Calculated properties

formula & space group & functional & net magnetic moment μ [μB per atom] \\
\hline
RuLaCaBaO6 & P2_1 & r²SCAN & 0.0 \\